First-principles data

Calculations on a Ga atom (bonded to 4 O; 3.99 Å from the defect) at an O vacancy (charge 0; the missing O was bonded to 1 In, 1 Ga and 1 Zn; nearest metals Ga at 1.5 Å, In at 1.9 Å, Zn at 3.0 Å, Zn at 3.4 Å and Zn at 3.7 Å) in a-InGaZnO4 (low density, 5.24 g/cc) with HSE06 on r2SCAN geometries (remark: such values missed their lab check; a learned potential made the glass; the sign means little, as η is near 1) yield a gallium-71 quadrupolar coupling C_Q of -18.6 MHz.

With LAK on r2SCAN geometries, we obtain for a Ga atom (bonded to 4 O; 3.05 Å from the defect) at an O vacancy (charge 0; the missing O was bonded to 1 Ga and 3 Zn; nearest metals Zn at 1.4 Å, Ga at 1.6 Å, Zn at 2.0 Å, Zn at 2.0 Å and Ga at 3.1 Å) in amorphous In-Ga-Zn oxide (In:Ga:Zn = 1:3:2) (remark: such values missed their lab check; a learned potential made the glass) a gallium-71 quadrupolar coupling C_Q of 14.3 MHz.

Calculations on a Ga atom (bonded to 4 O; 3.89 Å from the defect) at an O vacancy holding one H (charge +1; as H on metal; the missing O was bonded to 1 In, 2 Ga and 1 Zn; nearest metals Ga at 1.8 Å, Ga at 2.1 Å, In at 2.2 Å, Zn at 2.4 Å and Zn at 3.6 Å) in a-In–Ga–Zn–O with cation ratio In:Ga:Zn = 1:2:1 with HSE06 on r2SCAN geometries (remark: such values missed their lab check; a learned potential made the glass; the sign means little, as η is near 1) yield a gallium-71 quadrupolar coupling C_Q of -9.2 MHz.

With HSE06 on r2SCAN geometries, we obtain for a Ga atom (bonded to 4 O; 3.94 Å from the defect) at an O vacancy holding two H (charge +2; as one H on metal and a hydroxyl; the missing O was bonded to 3 In and 1 Ga; nearest metals In at 2.2 Å, In at 2.2 Å, In at 2.3 Å, Ga at 2.4 Å and In at 3.1 Å) in a-In–Ga–Zn–O with cation ratio In:Ga:Zn = 4:1:1 (remark: such values missed their lab check; a learned potential made the glass) a gallium-71 quadrupolar coupling C_Q of 13.4 MHz.

Calculations on a Ga atom (bonded to 4 O; to 5 O without the defect; 3.56 Å from the defect) at an O vacancy holding one H (charge +1; as H on metal; the missing O was bonded to 2 In and 1 Ga; nearest metals Ga at 1.7 Å, In at 2.1 Å, In at 2.8 Å, Ga at 3.1 Å and Ga at 3.2 Å) in a-In-Ga-O (cation ratio In:Ga = 1:1) with r²SCAN (remark: such values missed their lab check; a learned potential made the glass) yield a gallium-71 quadrupolar coupling C_Q of -17.9 MHz and a quadrupole asymmetry parameter η of 0.42.

Calculations on a Ga atom (bonded to 4 O; 3.45 Å from the defect) at an O vacancy (charge +2; the missing O was bonded to 2 In and 1 Ga; nearest metals In at 2.3 Å, In at 2.4 Å, Ga at 2.6 Å, Zn at 3.4 Å and Ga at 3.5 Å) in a-In–Ga–Zn–O with cation ratio In:Ga:Zn = 3:1:2 with HSE06 on r2SCAN geometries (remark: such values missed their lab check; a learned potential made the glass) yield a gallium-71 quadrupolar coupling C_Q of -19.1 MHz.

Calculations on a Ga atom (bonded to 4 O at 1.81 to 1.87 Å) in amorphous In-Ga oxide (In:Ga = 1:5) (defect-free, quenched sample 1) with HSE06 on r2SCAN geometries (remark: such values missed their lab check; a learned potential made the glass) yield a gallium-71 quadrupolar coupling C_Q of -15.4 MHz.

Calculations on a Ga atom (bonded to 4 O; 3.85 Å from the defect) at an O vacancy (charge +2; the missing O was bonded to 1 Ga and 3 Zn; nearest metals Zn at 2.2 Å, Ga at 2.5 Å, Zn at 2.6 Å, Zn at 2.7 Å and Zn at 3.4 Å) in a-In–Ga–Zn–O with cation ratio In:Ga:Zn = 1:3:6 with LAK on r2SCAN geometries (remark: such values missed their lab check; a learned potential made the glass) yield a gallium-71 quadrupolar coupling C_Q of 11.3 MHz.

With r²SCAN, we obtain for a Ga atom (bonded to 4 O; 2.61 Å from the defect) at an O vacancy holding one H (charge +1; as H on metal; the missing O was bonded to 3 Ga; nearest metals Ga at 1.8 Å, Ga at 1.8 Å, Ga at 2.6 Å, Ga at 3.1 Å and Ga at 3.4 Å) in Ga2O3 (amorphous) (remark: such values missed their lab check; a learned potential made the glass) a gallium-71 quadrupolar coupling C_Q of -27.7 MHz and a quadrupole asymmetry parameter η of 0.87.

With HSE06 on r2SCAN geometries, we obtain for a Ga atom (bonded to 4 O at 1.83 to 1.85 Å) in a-In–Ga–Zn–O with cation ratio In:Ga:Zn = 2:1:2 (no defects, quench #3) (remark: such values missed their lab check; a learned potential made the glass) a gallium-71 quadrupolar coupling C_Q of -11.6 MHz.

With LAK on r2SCAN geometries, we obtain for a Ga atom (bonded to 5 O; to 4 O without the defect; 2.51 Å from the defect) at interstitial H (charge -1; as a hydroxyl; nearest metals Ga at 2.4 Å, Ga at 2.4 Å, Ga at 2.5 Å, Ga at 2.5 Å and Ga at 2.6 Å) in a-Ga-Zn-O (cation ratio Ga:Zn = 2:1) (remark: such values missed their lab check; a learned potential made the glass; metals trap two of the electrons, and in HSE06 such forms are almost never as stable as charge +1) a gallium-71 quadrupolar coupling C_Q of 27.5 MHz.

With r²SCAN, we obtain for a Ga atom (bonded to 5 O; 3.93 Å from the defect) at interstitial H (charge +1; as a hydroxyl; nearest metals Ga at 2.5 Å, Ga at 2.6 Å, In at 2.7 Å, Ga at 2.7 Å and In at 2.9 Å) in amorphous In-Ga oxide (In:Ga = 1:2) (remark: such values missed their lab check; a learned potential made the glass; includes a lasting rearrangement of the glass) a gallium-71 quadrupolar coupling C_Q of 18.7 MHz and a quadrupole asymmetry parameter η of 0.88.

With LAK on r2SCAN geometries, we obtain for a Ga atom (bonded to 5 O; 3.12 Å from the defect) at an O vacancy (charge 0; the missing O was bonded to 3 Ga; nearest metals Ga at 1.5 Å, Ga at 1.9 Å, Ga at 2.5 Å, Ga at 3.1 Å and Ga at 3.5 Å) in a-Ga-Zn-O (cation ratio Ga:Zn = 5:1) (remark: such values missed their lab check; a learned potential made the glass) a gallium-71 quadrupolar coupling C_Q of -21.4 MHz.

Calculations on a Ga atom (bonded to 5 O; 3.74 Å from the defect) at an O vacancy holding one H (charge -1; as H on metal; the missing O was bonded to 2 Ga and 1 Zn; nearest metals Ga at 1.7 Å, Ga at 1.9 Å, Zn at 2.4 Å, Ga at 2.6 Å and Ga at 3.7 Å) in a-In–Ga–Zn–O with cation ratio In:Ga:Zn = 2:1:1 with HSE06 on r2SCAN geometries (remark: such values missed their lab check; a learned potential made the glass; the structure isn't a minimum in HSE06; metals trap two of the electrons, and in HSE06 such forms are almost never as stable as charge +1) yield a gallium-71 quadrupolar coupling C_Q of 6.5 MHz.

With HSE06 on r2SCAN geometries, we obtain for a Ga atom (bonded to 4 O at 1.81 to 1.87 Å) (the lower in coupling of 2 such) in amorphous In-Ga-Zn oxide (In:Ga:Zn = 4:2:3) (defect-free, quenched sample 1) (remark: such values missed their lab check; a learned potential made the glass; the sign means little, as η is near 1) a gallium-71 quadrupolar coupling C_Q of -13.3 MHz.

Calculations on a Ga atom (bonded to 5 O at 1.86 to 2.13 Å) (the higher in coupling of 2 such) in a-In–Ga–Zn–O with cation ratio In:Ga:Zn = 2:2:1 (no defects, quench #5) with r²SCAN (remark: such values missed their lab check; a learned potential made the glass) yield a gallium-71 quadrupolar coupling C_Q of 12.2 MHz and a quadrupole asymmetry parameter η of 0.88.

With HSE06 on r2SCAN geometries, we obtain for a Ga atom (bonded to 4 O at 1.85 to 1.89 Å) in a-In–Ga–Zn–O with cation ratio In:Ga:Zn = 1:1:2 (no defects, quench #4) (remark: such values missed their lab check; a learned potential made the glass) a gallium-71 quadrupolar coupling C_Q of 7.8 MHz.

Calculations on a Ga atom (bonded to 4 O at 1.83 to 1.89 Å) (the lower in coupling of 2 such) in a-Ga-Zn-O (cation ratio Ga:Zn = 1:5) (no defects, quench #2) with r2SCAN with semicore states (remark: such values missed their lab check; a learned potential made the glass; the sign means little, as η is near 1) yield a gallium-71 quadrupolar coupling C_Q of -15.1 MHz.